Computed values

Task: estimate the rev-vdW-DF2 result for La2RhAs2(11-20) (P63/mmc) (6.4 Å thick) (remark: doubtful: it includes the strain energy of another functional's geometry).
Answer: surface formation energy 1.34 J m-2

Task: estimate the DFT-r2SCAN result for SrRhCoAs2(100) (I-4m2) (3.9 Å thick) (remark: doubtful: it includes the strain energy of another functional's geometry).
Answer: surface formation energy 0.97 J m-2

Q: What does DFT-PBEsol give for the (11-20) surface of Ba2NiGe (R3m) (4.3 Å film)?
A: The surface formation energy is 0.58 J m-2.

Q: What does DFT-HSE06 give for the (100) surface of WRu3 (I4/mmm) (5.7 Å film) (remark: doubtful: it includes the strain energy of another functional's geometry)?
A: The surface formation energy is 3.53 J m-2.

Task: estimate the SevenNet-l3i5 (machine-learned potential) result for ScInCrF6(100) (C2) (5.8 Å thick).
Answer: surface formation energy 0.16 J m-2

Task: estimate the PET-MAD-S 1.6 (machine-learned potential) result for Mg5Ni(110) (P4/mmm) (8.8 Å thick).
Answer: surface formation energy 0.94 J m-2

Q: What does DFT-r2SCAN give for Ta2MnFe(110) (P4/mmm) (4.3 Å thick)?
A: The surface formation energy is 2.68 J m-2.

Q: What does PET-OMat-S (machine-learned potential) give for AgSn2As3(010) (Cc) (19.2 Å thick)?
A: The surface formation energy is 0.41 J m-2.